{"compound": "Cu2ZnPbS4", "space_group": "No. 31", "method": "PET-OMAD-S (machine-learned potential)", "modulus of rigidity (Hill average) [GPa]": 22.27, "isotropic Young's modulus in the Voigt–Reuss–Hill (VRH) scheme [GPa]": 60.25, "highest phonon frequency at q = 0 for the cell used in the calculation [1/cm]": 317.1, "Poisson's ratio (Voigt–Reuss–Hill average)": 0.353, "longitudinal sound velocity v_l (polycrystalline) [km/s]": 4.241, "transverse elastic wave velocity in the polycrystal [km/s]": 2.023}
{"compound": "NiMoO4", "space_group": "Cmcm", "method": "PET-OMat-S (machine-learned potential)", "modulus of rigidity (Hill average) [GPa]": 40.46, "isotropic Young's modulus in the Voigt–Reuss–Hill (VRH) scheme [GPa]": 100.5, "Poisson's ratio (Voigt–Reuss–Hill average)": 0.242, "longitudinal sound velocity v_l (polycrystalline) [km/s]": 5.098, "transverse elastic wave velocity in the polycrystal [km/s]": 2.973, "θ_D from the mean sound velocity [K]": 415.2}
{"compound": "Mn2Fe5Co", "space_group": "P3m1", "method": "MEAM (force field)", "modulus of rigidity (Hill average) [GPa]": 46.88, "isotropic Young's modulus in the Voigt–Reuss–Hill (VRH) scheme [GPa]": 128.8, "single-crystal elastic constant C11 [GPa]": 236.9, "single-crystal elastic constant C12 [GPa]": 145.6, "single-crystal elastic constant C13 [GPa]": 122.7, "single-crystal elastic constant C33 [GPa]": 271.9}
{"compound": "Nb6Cu7", "space_group": "No. 166", "method": "PET-MAD-S 1.6 (machine-learned potential)", "modulus of rigidity (Hill average) [GPa]": 68.20, "isotropic Young's modulus in the Voigt–Reuss–Hill (VRH) scheme [GPa]": 179.5, "single-crystal elastic constant C11 [GPa]": 257.2, "single-crystal elastic constant C12 [GPa]": 122.8, "single-crystal elastic constant C13 [GPa]": 106.0, "single-crystal elastic constant C33 [GPa]": 275.9}